{"compound": "adlayer of CoCp on Co/Si-terminated CoSi(100)", "system": "A = 1.56 nm²", "method": "rev-vdW-DF2", "remark": "not checked against measurements; a forced packing, past saturation", "average formation energy per adsorbed species at 5.1 per square nanometre, referred to solid cobalt and the gases CH4 and H2 [eV]": 5.91}
{"compound": "SiH adlayer on the Ni-terminated δ-Ni2Si(100) surface (lattice parameters b < a < c)", "system": "A = 1.05 nm²", "method": "optB88-vdW//rev-vdW-DF2", "remark": "not checked against measurements; the surface itself rearranges; at best metastable in rev-vdW-DF2", "E_f per adsorbate at 17.2 nm⁻² (average, referenced to SiH4(g) and H2(g)) [eV]": 0.02}